DFT (r2SCAN) run on EuAg3P2S8 in C2/c finished: S 3p PDOS per atom integrated over occupied states = 4.6, EF-referenced center of mass of the occupied S 3p partial DOS = -2.81 eV
DFT (r2SCAN) run on FeNi₆Al₃ in P2₁/m finished: average Bader charge of Fe = 0.34 e, average Bader charge of Ni = -1.00 e, average Bader charge of Al = 1.89 e
DFT (r2SCAN) run on Zr₂Co₃Zn in R-3m finished: shear modulus = 62.9 GPa, elastic modulus = 164 GPa, negative ratio of transverse to axial strain = 0.30, ρ = 7.98 g/cc, bulk modulus of elasticity = 133 GPa, universal elastic anisotropy index = 0.49
r²SCAN+rVV10 run on RbK₂InCl₄ in P2/m finished: In 5p PDOS per atom integrated over occupied states = 0.8, Cl 3p PDOS per atom integrated over occupied states = 5.7, normalized first moment of the occupied Cl 3p projected density of states about the VBM = -2.08 eV
DFT (r2SCAN) run on ScNbNi₁₄ in P4/mmm finished: plasma frequency ωp = 2.85 eV, Fermi velocity vF (rms) = 1.84 ×10⁵ m/s, λ × ρ0 = 16.5 ×10⁻¹⁶ Ω m², lowest plasma frequency ωp = 2.19 eV, largest principal value of ωp = 3.12 eV, resistivity–mean free path product along the best axis = 14.6 ×10⁻¹⁶ Ω m²
hybrid DFT (HSE06) run on Li₂CoSiO₄ in Pna2₁ finished: magnitude of the largest Co magnetic moment within atomic spheres = 2.51 Bohr magnetons
DFT (r2SCAN) run on bridgmanite (MgSiO₃) in Pnma finished: shear modulus = 177 GPa, elastic modulus = 432 GPa, negative ratio of transverse to axial strain = 0.22, ρ = 4.10 g/cc, bulk modulus of elasticity = 256 GPa, universal elastic anisotropy index = 0.07 [lab value: shear modulus = 184 GPa (perovskite, isotropic aggregate value), Poisson's ratio = 0.2 (perovskite), density = 4.108 g/cm³ (orthorhombic perovskite, single crystal, 298 K), bulk modulus = 254 GPa (perovskite, K' fixed at 4, high-pressure X-ray diffraction); MgSiO3 (phase not stated): Young's modulus = 90 GPa (ceramic)]
r²SCAN + SOC run on C₁₆H₁₀Br₂F₄N₂ in P-1 finished: valence-band spin-splitting energy = 0.00 meV, valence-band spin-splitting constant = 0.00 eV Å, spin splitting ΔCB = 0.00 meV, coefficient α of the linear-in-k spin splitting in the conduction band = 0.00 eV Å
r²SCAN shifted to the HSE06 gap run on MgInRhO₄ in P4₁22 finished: threshold energy for direct absorption of 1 per micrometer = 3.86 eV, calculated E_onset − Eg = 0.58 eV, threshold energy for direct absorption of 10 per micrometer = 4.30 eV, optical absorption coefficient for vertical transitions at a wavelength of 589 nm = 0.00 per μm, limiting efficiency of a 0.5-micrometre-thick solar cell based on the direct absorption spectrum = 0.4 %
r²SCAN+rVV10 run on CaBi2Cu2O4Se2 in I4/mmm finished: imaginary dielectric function ε2 (interband only) at 0.5 eV = 19, imaginary dielectric function ε2 (interband only) at 0.75 eV = 9.9, imaginary dielectric function ε2 (interband only) at 1 eV = 6.2, imaginary dielectric function ε2 (interband only) at 1.25 eV = 2.4, imaginary dielectric function ε2 (interband only) at 1.5 eV = 1.5, imaginary dielectric function ε2 (interband only) at 2 eV = 1.2
r²SCAN+rVV10 shifted to the HSE06 gap run on Cs₆AlAs₃ in P2₁/m finished: refractive index nb at 589 nm = 3.03, RI at 589 nm (10° from the c axis) = 3.30, index of refraction at 589 nm approximately perpendicular to the bc-plane = 3.83
r²SCAN+U+rVV10 run on KAg2MoBr8 in P-1 finished: Br 4p PDOS per atom integrated over occupied states = 5.4, EF-referenced center of mass of the occupied Br 4p partial DOS = -2.25 eV
r²SCAN + SOC run on NbFeSn in F-43m finished: spin magnetization = 0.21 T
DFT (r2SCAN) run on KMgAlH₆ in P312 finished: hole eff. mass (ab plane) = 3.2 mₑ, hole effective mass along the c axis = 3.1 mₑ
r²SCAN+rVV10 run on Ca₂FeRuB₂ in P-4m2 finished: density of states at the Fermi level = 0.33 per eV per atom
hybrid DFT (HSE06) run on LiCu₃Br₄ in I-42m finished: calculated band gap Eg = 2.81 eV
DFT (r2SCAN) run on Y₃Ni₇Al₂ in R-3m (remark: metallic, and in good metals electrons carry most of the heat) finished: bulk/shear modulus ratio = 2.10, longitudinal sound velocity = 5.62 km s⁻¹, shear sound velocity = 3.03 km s⁻¹, vm = 3.39 km s⁻¹, Debye temp. = 410 K, κL,min = 1.1 W m⁻¹ K⁻¹
r²SCAN shifted to the HSE06 gap run on BaY₂O₄ in Pnma finished: threshold energy for direct absorption of 1 per micrometer = 5.44 eV, calculated E_onset − Eg = 0.60 eV, threshold energy for direct absorption of 10 per micrometer = 6.52 eV, optical absorption coefficient for vertical transitions at a wavelength of 589 nm = 0.00 per μm, limiting efficiency of a 0.5-micrometre-thick solar cell based on the direct absorption spectrum = 0.0 %
DFT (r2SCAN) run on Zr₆NbZn₅ in Immm finished: ratio of absorption cross-section to particle volume for a small sphere suspended in water at wavelengths of 400 to 700 nm = 12 μm²/μm³, ratio of absorption cross-section to particle volume for a small sphere suspended in water at wavelengths of 700 to 1350 nm = 4.5 μm²/μm³
DFT (r2SCAN) run on NdNi4B in P6/mmm finished: elastic constant C11 = 270 GPa, elastic constant C12 = 108 GPa, elastic constant C13 = 106 GPa, elastic constant C33 = 299 GPa, elastic constant C44 = 69.6 GPa
DFT (r2SCAN) run on Mg₂Pt₃Al₉ in Cmcm finished: shortest Pt–Al bond length = 2.53 Å, shortest Mg–Al bond length = 2.96 Å
DFT (r2SCAN) run on Ca7Sb3O2 in I4/mmm finished: free-carrier plasma energy without interband screening = 1.97 eV, lowest unscreened intraband plasma energy over electric-field directions = 0.88 eV, lowest plasmon energy = 8.88 eV, total solar absorptance of an opaque surface = 73 %, VLT (10 nm film) = 80 %, width of the photon-energy range with hyperbolic dispersion = 0.10 eV
DFT (r2SCAN) run on AgAsS₂ in C2/c finished: hole effective mass along the b axis = 0.99 mₑ, effective hole mass 16° away from the [101] direction = 1.2 mₑ, effective hole mass 16° away from the [10−1] direction = 1.4 mₑ
hybrid DFT (HSE06) run on Ba2SiSe2S2 in P21/m finished: calculated band gap Eg = 3.71 eV
r²SCAN+rVV10 run on CeGaBr in P-3m1 finished: Ga 4p PDOS per atom integrated over occupied states = 2.2, normalized first moment of the occupied Ga 4p projected density of states about the VBM = -2.19 eV, Br 4p PDOS per atom integrated over occupied states = 5.3, normalized first moment of the occupied Br 4p projected density of states about the VBM = -4.48 eV
DFT (r2SCAN) run on Rh₂Pd in P-3m1 finished: nearest-neighbour Rh–Rh distance = 2.64 Å, nearest-neighbour Pd–Pd distance = 2.71 Å
DFT (r2SCAN) run on FeZnSb2 in P-3m1 finished: plasma frequency ωp = 3.86 eV, Fermi velocity vF (rms) = 4.63 ×10⁵ m/s, λ × ρ0 = 16.8 ×10⁻¹⁶ Ω m², lowest plasma frequency ωp = 3.24 eV, largest principal value of ωp = 4.14 eV, resistivity–mean free path product along the best axis = 14.9 ×10⁻¹⁶ Ω m²
r²SCAN+rVV10 run on TcOI2 in Immm finished: Fermi-level DOS including spin-orbit effects = 0.62 per eV per atom
DFT (r2SCAN) run on Pd₅Au₂Te in I4/mmm finished: Te 5p PDOS per atom integrated over occupied states = 3.8, EF-referenced center of mass of the occupied Te 5p partial DOS = -5.44 eV
DFT (r2SCAN) run on Zr₃Ru₄Ga in P4/mmm finished: average imaginary part of the interband relative permittivity (800–2500 nm) = 20
DFT (r2SCAN) run on Ca₂Rh₃O₈ in C2/m finished: mean atoms-in-molecules (AIM) basin volume for Ca = 12.5 Å³, mean atoms-in-molecules (AIM) basin volume for Rh = 11.3 Å³, mean atoms-in-molecules (AIM) basin volume for O = 13.2 Å³
r²SCAN+rVV10 run on Ca₂TeI₂ in P-3m1 finished: electron effective mass = 0.55 mₑ